Simulation summary

Compound	Symmetry	System	Method	Remark	Result
AgSi	P21/m	on the lattice of MgSi	LDA	-	density of states within about 0.2 eV of the Fermi level 0.229 states/eV per atom; mean Fermi velocity 8.915 10⁵ m/s
Ru8Ga	I4/mmm, no. 139	-	r2SCAN+rVV10	-	calculated band gap 0.0 eV
BaMn2Sb2	I4/mmm, no. 139	+1% [100] uniaxial strain	PBEsol	not the ground state	volume 25 Å³/atom
Na3BiSb2Te6	C2/m, no. 12	-	r²SCAN	doubtful	static dielectric constant 62
Mo6SiAs	Pm-3	-	PBEsol	-	Poisson's ratio (Hill average) 0.297; longitudinal speed of sound in a polycrystal 6.639 km/s; transverse speed of sound in a polycrystal 3.568 km/s; elastic Debye temperature 485.7 K
HfRhPdZn	I-4m2	-	PBEsol	-	elastic Debye temperature 314.6 K
La2Au	Immm	-	BLYP	-	density of states within about 0.4 eV of the Fermi level 1.764 states/eV per atom
Si3C2	Cm	+0.8% biaxial strain in the (001) plane	GFN1-xTB (tight binding)	-	density of states within about 0.2 eV of the Fermi level 0.222 states/eV per atom; energy relative to the unstrained cell 0.337 meV/atom; mean in-plane stress, positive in tension -0.024 GPa
wurtzite BP	P63mc, no. 186	+0.8% [11-20] uniaxial strain	PET-OMat-S (machine-learned potential)	-	energy relative to the unstrained cell 0.826 meV/atom; uniaxial stress, positive in tension 2.866 GPa
CaPd2Ga3	P6/mmm, no. 191	-	PBEsol	without LO-TO splitting	highest zone-center phonon frequency 263 cm-1
Sr3AlO	Pm-3m, no. 221	-	HSE06	without LO-TO splitting	highest zone-center phonon frequency 229 cm-1
BaFeO3	Pm-3m, no. 221	-0.75% biaxial strain parallel to (001)	PBEsol	without LO-TO splitting	highest zone-center phonon frequency 460 cm-1